Simulation summary

ordered Ta0.75Nb0.25Ru3 (space group Im-3m, #229) by hybrid DFT (HSE06) -> computed energy gap 0.00 eV